{"compound": "ordered Zr0.75Hf0.25Se2", "system": "Cl substitutional on Se (Cl_Se) (site 2 of 6) in a sheet, 1 of 24 replaced", "method": "PET-MAD-S 1.6 (machine-learned potential)", "energy of substitution [eV]": -0.74}
{"compound": "alpha-Si3N4", "system": "B substitutional on Si (B_Si) (site 2 of 2), 1 of 12 replaced", "method": "DFT-PBEsol", "energy of substitution [eV]": 2.68}